Task: estimate the DFT-r2SCAN result for Mo₂C (P3̄1m, #162) (for T = 600 K) (remark: metallic, and in good metals electrons carry most of the heat; by r2SCAN, their part is 15 W/(m K) at 300 K; the lattice part leaves out scattering by electrons, so may be too high).
Answer: phonon thermal conductivity along the a axis 9.2 W/m-K, lattice contribution to the b-axis thermal conductivity 9.2 W/m-K and κL,c 7.8 W/m-K

Task: estimate the DFT-r2SCAN result for Na₃BO₃ (P2₁/c, #14) (for T = 300 K).
Answer: ω at 50% κph accumulation 62 1/cm and ω at 90% κph accumulation 210 1/cm

Task: estimate the DFT-r2SCAN result for ZnTeO₄ (P2/c, #13) (for T = 600 K).
Answer: median phonon mean free path for heat conduction 11 nm, median group velocity of heat-carrying phonons 3.0 km/s and median relaxation time of heat-carrying phonons 3.5 ps

Task: estimate the r2SCAN+rVV10 result for Ag₂HgGeTe₂S₂ (Fmm2, #42).
Answer: shortest Ge–S distance 2.25 angstrom, shortest Ag–S distance 2.50 angstrom, shortest Ge–Te distance 2.58 angstrom and shortest Hg–Te distance 2.76 angstrom

Task: estimate the r2SCAN+rVV10 result for Sr₂ZnSbP (P2₁/m, #11) (for T = 600 K).
Answer: cubic force at classical thermal amplitudes (% of harmonic) 29, percentage of the inverse lifetime of heat-carrying phonons due to four-phonon collisions 18 and coherence contribution to lattice thermal conductivity in percent 13

Q: What does r2SCAN+U+rVV10 give for Co(BF4)2 (C2/c)?
A: The shortest B–F distance is 1.34 angstrom and the shortest Co–F distance is 2.01 angstrom.

Q: What does DFT-r2SCAN give for Hg₂ZnS₃ (P3m1, #156)?
A: The maximum longitudinal piezoelectric modulus e is 0.56 C/m², the highest longitudinal piezoelectric charge constant d is 10.8 pC/N, the largest piezoelectric shear constant d is 18.6 pC/N, the magnitude of the hydrostatic piezoelectric strain constant is 1.6 pC/N, the largest longitudinal piezoelectric voltage constant is 66.2 mV m/N and the (k_t²)_max is 2.1 %.

Q: What does DFT-r2SCAN give for cubic ZrOS?
A: The average on-site force constant of Zr is 272 N/m, the average on-site force constant of O is 198 N/m and the average on-site force constant of S is 147 N/m.